Computed values

| Formula | Symmetry | Case | Functional | Result |
|---|---|---|---|---|
| orthorhombic ordered Hf$_{0.2}$Ti$_{0.8}$N | Immm, orthorhombic | under uniaxial strain of +1% in the [010] direction | DFT-r2SCAN | longest Ti–neighbour distance in the first coordination sphere 2.196 Å; average Poisson strain -0.183 % |
| monoclinic SnTe$_{8}$TiZr$_{2}$ | C2/m, monoclinic | (001)-plane biaxial strain: +1.5% | r²SCAN+D3(BJ) | longest Ti–neighbour distance in the first coordination sphere 2.848 Å; out-of-plane strain ε$_{⊥}$ for the (001) orientation -1.675 % |
| orthorhombic HfN$_{4}$TiV$_{2}$ | Pmm2, orthorhombic | under uniaxial strain of -0.8% in the [001] direction | DFT-r2SCAN | longest Ti–neighbour distance in the first coordination sphere 2.204 Å; average Poisson strain 0.193 % |
| orthorhombic MnMo$_{2}$TiV$_{4}$ | Pmmn, orthorhombic | (001)-plane biaxial strain: -0.8% | DFT-r2SCAN | longest Ti–neighbour distance in the first coordination sphere 3.097 Å; out-of-plane strain ε$_{⊥}$ for the (001) orientation 0.837 % |
| orthorhombic N$_{2}$STi$_{2}$ | Cmc2$_{1}$, orthorhombic | under uniaxial strain of +2% in the [001] direction | DFT-r2SCAN | longest Ti–neighbour distance in the first coordination sphere 1.913 Å; average Poisson strain -0.455 % |
| triclinic Te$_{4}$Ti$_{2}$V | P-1, triclinic | (001)-plane biaxial strain: +1.6% | DFT-PBEsol | longest Ti–neighbour distance in the first coordination sphere 2.924 Å; out-of-plane strain ε$_{⊥}$ for the (001) orientation -1.510 % |
| orthorhombic GaTi$_{2}$ | Cmcm, orthorhombic | - | DFT-r2SCAN | longest Ti–neighbour distance in the first coordination sphere 3.034 Å |
| TiSnS2Se2 | C2/m | +1.6% biaxial strain in the (100) plane | r²SCAN+rVV10 | longest Ti–neighbour distance in the first coordination sphere 2.578 Å; out-of-plane strain ε$_{⊥}$ for the (100) orientation -1.962 % |